Calculated properties

| formula | theory | result |
|---|---|---|
| MAX-phase chromium aluminum carbide | r2SCAN meta-GGA | rms displacement along one axis at 0 K (Cr) 0.036 Å; rms displacement along one axis at 0 K (Al) 0.049 Å; rms displacement along one axis at 0 K (C) 0.051 Å |
| hexagonal NiMg2 | r2SCAN meta-GGA | plasma energy 4.1 eV; root mean square Fermi speed 0.49 ×10⁶ m/s; states of both spins at Fermi level 0.47 per eV per atom; electron phonon coupling lambda 0.27; transport electron phonon coupling 0.28; phonon energy below which half of the transport coupling lies 14 meV |